Task: estimate the r2SCAN result for Hg2Nb2O7 (Fd-3m).
Answer: density 8.06 g/cm³, energy above competing phases -11 meV/atom and cohesive energy 5.06 eV/atom

Q: What does r2SCAN+rVV10 give for ZnGaON (Pmc2_1)?
A: The density is 5.91 g/cm³, the energy above competing phases is 68 meV/atom and the cohesive energy is 4.21 eV/atom.